Simulation summary

| Crystal | Space group | System | experiment | Method | Remark | Result |
|---|---|---|---|---|---|---|
| NbRuCoIr | F$\bar{4}$3m | - | - | LAK | - | magnetic moment 0.86 Bohr magnetons per atom |
| WNb | R$\bar{3}$m | - | - | vdW-DF-cx | - | ΔH$_{f}$ 0.43 eV atom⁻¹ |
| Ca2Ir3Pb | R-3m | - | - | DFT (PBEsol) | - | V/N 19.3 Å^3/atom |
| Sn5SiGe6 | P3m1 | - | - | AM05 | - | ΔH$_{f}$ 0.06 eV atom⁻¹ |
| Cs$_{4}$PtO$_{4}$ | C2/m | +1.5% biaxial strain in the (001) plane | - | DFT (r2SCAN) | - | V/N 24.9 Å^3/atom |
| CsZn4P2As | P4/mmm | - | - | DFT (LDA) | - | V/N 20.4 Å^3/atom |
| Sc8Fe2InGa5 | I4/mmm | - | - | AM05 | - | calculated energy band gap 0.00 eV |
| Ir$_{2}$CuAl | P4/mmm | - | - | DFT (r2SCAN) | - | ΔH$_{f}$ -0.43 eV atom⁻¹ |
| monoclinic vanadium ditelluride | - | - | - | HSE06+D3(BJ) | - | N(E) within ~0.2 eV of E$_{F}$ 0.188 states/eV per atom |
| Mg$_{5}$BeS$_{3}$Se$_{3}$ | P3m1 | - | - | SCAN | doubtful: it includes the strain energy of another functional's geometry | ΔH$_{f}$ -1.44 eV atom⁻¹ |
| Ti$_{2}$WMoSe$_{8}$ | Cm | - | - | r²SCAN+rVV10 | - | V/N 21.4 Å^3/atom |
| gallium(III) selenide (Ga$_{2}$Se$_{3}$) | P6$_{1}$ | - | Ga2Se3 (α, sphalerite, F-43m): smallest direct gap = 2.1 eV | hybrid DFT (HSE06) | - | calculated direct band gap 1.955 eV |
| Ni$_{2}$Cu$_{2}$InSb | P$\bar{6}$m2 | - | - | DFT (r2SCAN) | - | ΔH$_{f}$ -0.01 eV atom⁻¹ |
| NiZn$_{2}$Al | P6$_{3}$/mmc | - | - | vdW-DF-cx | doubtful: it includes the strain energy of another functional's geometry | ΔH$_{f}$ -0.30 eV atom⁻¹ |
| Ir4Co5Ni | P-6m2 | - | - | MS-B86bl | - | N(E) within ~0.2 eV of E$_{F}$ 1.040 states/eV per atom; spin polarization near the Fermi level -21.35 %; max. atomic spin moment m$_{s}$ 1.882 Bohr magnetons |
| Ba$_{2}$UCoS$_{6}$ | Fm$\bar{3}$m | - | - | hybrid DFT (HSE06) | - | max. atomic spin moment m$_{s}$ 1.066 Bohr magnetons |